First-principles data

r²SCAN predicts that ScNiAl4 (Pmma, orthorhombic) has a resistivity times mean free path along worst axis of 22.5 ×10⁻¹⁶ Ω m².
r²SCAN gives Rh3Sn2 (P-3m1, trigonal) a resistivity times mean free path along worst axis of 29.7 ×10⁻¹⁶ Ω m².
r²SCAN gives Mg2RhGe (P63/mmc, hexagonal) a resistivity times mean free path along worst axis of 115 ×10⁻¹⁶ Ω m².
r²SCAN predicts that BaAg2ZnAl (Imm2) has a resistivity times mean free path along worst axis of 28.4 ×10⁻¹⁶ Ω m².
r²SCAN predicts that Sc8NiAu2 (C2/m, monoclinic) has a resistivity times mean free path along worst axis of 88.3 ×10⁻¹⁶ Ω m² and a spin polarisation of current of 71 %.
r²SCAN gives La6RuAu2O (P21/c, monoclinic) a resistivity times mean free path along worst axis of 52.3 ×10⁻¹⁶ Ω m².
r²SCAN predicts that MgIn9Bi2 (P4/mmm, tetragonal) has a resistivity times mean free path along worst axis of 15.4 ×10⁻¹⁶ Ω m².
r²SCAN predicts that Sc4NiB14 (P4/mnc, tetragonal) has a resistivity times mean free path along worst axis of 44.3 ×10⁻¹⁶ Ω m².
r²SCAN predicts that Ba2Pt4Ge3Bi (P-4m2, tetragonal) has a resistivity times mean free path along worst axis of 48.6 ×10⁻¹⁶ Ω m².
r²SCAN predicts that Y3IrSn (Cmcm, orthorhombic) has a resistivity times mean free path along worst axis of 26.4 ×10⁻¹⁶ Ω m².
r²SCAN predicts that SrCu2Ge (P63/mmc) has a resistivity times mean free path along worst axis of 29.8 ×10⁻¹⁶ Ω m².
r²SCAN predicts that Zn7Ga6 (R-3m, rhombohedral) has a resistivity times mean free path along worst axis of 11.7 ×10⁻¹⁶ Ω m².
r²SCAN gives LaYCu4Sn4 (P4mm) a resistivity times mean free path along worst axis of 27.9 ×10⁻¹⁶ Ω m².
r²SCAN predicts that La3PdIn12 (P4/mmm, tetragonal) has a resistivity times mean free path along worst axis of 28.4 ×10⁻¹⁶ Ω m².
r²SCAN predicts that Ni5Ga3 (Pbam, orthorhombic) has a resistivity times mean free path along worst axis of 16.1 ×10⁻¹⁶ Ω m².
r²SCAN predicts that Sr2MgPt4As3 (P-4m2, tetragonal) has a resistivity times mean free path along worst axis of 22.5 ×10⁻¹⁶ Ω m².
r²SCAN gives LaY6Sc (P4/mmm, tetragonal) a resistivity times mean free path along worst axis of 154 ×10⁻¹⁶ Ω m².
r²SCAN gives ZrZnAl2 (P4/mmm, tetragonal) a resistivity times mean free path along worst axis of 15.7 ×10⁻¹⁶ Ω m².
r2SCAN+rVV10 gives YScSb2 (Pmmn, orthorhombic) a resistivity times mean free path along worst axis of 64.6 ×10⁻¹⁶ Ω m².
r²SCAN predicts that La8RuIr2Pd (P2/m, monoclinic) has a resistivity times mean free path along worst axis of 28.6 ×10⁻¹⁶ Ω m².
r²SCAN gives Hf3Zr3MnTe2 (P-62m, hexagonal) a resistivity times mean free path along worst axis of 67.2 ×10⁻¹⁶ Ω m² and a spin polarisation of current of 25 %.
r²SCAN gives Mg3PdGa (Pm, monoclinic) a resistivity times mean free path along worst axis of 21.1 ×10⁻¹⁶ Ω m².
r²SCAN gives Ti2Ni2Ga (P4/mbm, tetragonal) a resistivity times mean free path along worst axis of 29.9 ×10⁻¹⁶ Ω m².
r²SCAN gives Au6ZnSb (P4/mmm, tetragonal) a resistivity times mean free path along worst axis of 14.4 ×10⁻¹⁶ Ω m².